Q: What does GGA-PBE give for InGa₅N₆ (space group Cm, No. 8) ((001) biaxial strain, ε = -1%)?
A: The calculated smallest direct gap is 1.124 eV.